Calculated properties

As measured, Ag2S (P21/c) has an electron mass of 0.2 m_e (300 K). When Ag2S (space group Cmcm) is calculated with OFR2, the electron band mass is 0.29 m0.

When NiIrHf (space group Cmcm) is calculated with DFT-HSE06 (remark: without LO-TO splitting), the maximum zone-center phonon frequency (no LO-TO splitting) is 259 cm^-1.